Simulation summary

a ZrTi2N2O(110) slab (space group I4mm) (8.7 Å film) was studied in PBE (remark: doubtful: it includes the strain energy of another functional's geometry), where its surface energy equals 0.98 J/m². Within r2SCAN, the (11-20) surface of Pt2NiCuAl5 (space group P3m1) (6.1 Å film) is found to have a work function of 4.64 eV. Within PBE, a Mg2PtAg(110) slab (space group P4/mmm) (6.6 Å film) (remark: doubtful: it includes the strain energy of another functional's geometry) is found to have a surface energy of 1.08 J/m². Within PBEsol, Nb substituting for V in Ta2V3Mn (space group R-3m) (1 in 12) is found to have a lattice constant a of 5.004 Å, a lattice constant c of 11.94 Å, a mean distance from the doped site to its 6 nearest neighbours of 2.532 Å and a change in volume per atom of 1.590 %.